According to PBEsol ΔSCF on HSE06 geometries, an O atom (bonded to 2 Si at 1.62 to 1.64 Å with an angle of 131°; 3.9 Å from the defect's centre; 1.7 Å into the Si from the interface) at a regular Si-Si bond with added H (charge 0; spin moment 1 μB; 0.5 Å into the Si from the interface) in a stack of SiO₂/Si(001) stack (structure 3) (remark: atoms' shifts narrowly missed their lab check; one small model of the interface; the passivant doesn't stay bonded at the defect; the named bond stays whole, and another breaks) has an O 1s core-level shift in the initial-state approximation, with respect to the same atom in the absence of the defect of 0.03 eV and a final-state component of the O 1s CLS vs. the same atom in the defect-free cell of -0.01 eV.
According to r2SCAN ΔSCF on r2SCAN+rVV10 geometries, an O atom (in C13H17HfO4; bonded to C and O; one of 2 alike) of the adsorbed product of the step O-Hf(MeCp)2(OMe)* + O3 → O-Hf(MeCp)(OMe)(MeCpO3)* (earlier: Hf(MeCp)2Me(OMe) binds at O-H and loses Me as CH4) on SiO₂(101) (α-cristobalite, single SiOH: 4.9 nm⁻²) (adsorbate coverage of 0.61 per nm²) (remark: not checked against measurements; the product may have lower forms) has an initial-state contribution to the O 1s core-level shift relative to O bonded to O in gas-phase O₃ of -0.89 eV.
According to r2SCAN ΔSCF on r2SCAN+rVV10 geometries, an O atom (in C3CoNO4; bonded to C; one of 3 alike) of reacted Co(CO)3(NO) (inserted into a surface Si-Si bond) on H-covered Si(100)-p(2×1) with all dimers doubly occupied (one H per dimer Si) (adsorbate coverage of 0.85 per nm²) (remark: not checked against measurements; other products may be lower) has an initial-state component of the O 1s binding energy shift with respect to O bound to C in gaseous Co(CO)₃(NO) of -0.32 eV.
At the r2SCAN ΔSCF on r2SCAN+rVV10 geometries level, an O atom (bonded to Mo; accepting an H bond from O) of intact adsorbed MoOCl4 on hydroxylated α-Al₂O₃(0001) surface with 15.3 bridging OH groups per nm² (adsorbate coverage of 0.73 per nm²) (remark: not checked against measurements; a bond of the surface opens) shows an initial-state component of the O 1s binding energy shift with respect to O bound to Mo in gaseous MoOCl₄ of -1.96 eV.
According to r2SCAN ΔSCF on r2SCAN+rVV10 geometries, an O atom (bonded to C and Hf, and to Ti of the surface; one of 4 alike) of intact adsorbed Hf(OMe)4 on bare TiN(100) surface (adsorbate coverage of 0.86 per nm²) (remark: not checked against measurements) has an initial-state part of the O 1s shift (relative to O bonded to C and Hf in gaseous Hf(OMe)4, after adding the adsorbate-free surface's work function) of 0.50 eV.
According to PBEsol ΔSCF on HSE06 geometries, an O atom (bonded to 2 Si at 1.65 to 1.66 Å with an angle of 140°; 1.7 Å from the defect's centre; at the Si/SiO2 interface at the channel's lower face) at a Si dangling bond (backed by two Si and one O) (charge 0; spin moment 1 μB; 0.4 Å into the Si from the Si/SiO2 interface at the channel's lower face) in a stack of La-doped HfO2/SiO2 on Si(001) (remark: atoms' shifts narrowly missed their lab check; one small model of the interface) has an O 1s core-level shift in the initial-state approximation, with respect to the same atom in the absence of the defect of 0.10 eV and a final-state component of the O 1s CLS vs. the same atom in the defect-free cell of -0.19 eV.